At the PET-OMat-S (machine-learned potential) level, In2AsN (#123) (at a pressure of 8 GPa) shows a V/N of 17 Å³ per atom.
According to PBEsol, intermetallic LuAu4In (#65) has a V/N of 19 Å³ per atom.